Task: estimate the r²SCAN on r²SCAN+rVV10 geometries result for a free-standing (110)-cut membrane of rutile-structured GeO2 (P42/mnm) comprising 6 cationic layers ((2×1) supercell, clean surfaces, 2 N_O + 1 V_O per 36 Å², dopants in the outermost cation layer) (remark: not checked against measurements).
Answer: E_sol (NH3 in, H2O out) 1.634 eV per N and doping-induced change in the vacuum level difference (dopant-side surface minus opposite surface) -0.33 eV